First-principles data

Q: What does transition-state theory on HSE06-D3(BJ)//r2SCAN+rVV10 give for the etch step (*Si)3SiF + MeOH(g) → (*Si)3Si(OCH3) + HF(g) (MeOH replacing F) on (111) surface of silicon with every outermost atom terminated by a single fluorine atom (1.15 nm² surface cell) (remark: r2SCAN+rVV10 missed its lab check on barriers)?
A: The log10 of the rate of crossing the barrier in s⁻¹ (from the gas at 1 Torr, per free site, 25 °C) is -9.5, the log10 of the rate of crossing the barrier in s⁻¹ (from the gas at 1 Torr, per free site, 250 °C) is -5.0, the log10 of the rate of crossing the barrier in s⁻¹ (from the gas at 1 Torr, per free site, 600 °C) is -2.4, the log10 of the rate constant of crossing the barrier in s⁻¹ (from the adsorbed state, 25 °C) is -1.3 and the log10 of the rate constant of crossing the barrier in s⁻¹ (from the adsorbed state, 250 °C) is 4.6.